Calculated properties

LDA gives Co₂ThGe₂ [#129] (spin polarization neglected) an atomic volume of 16 Å3/atom.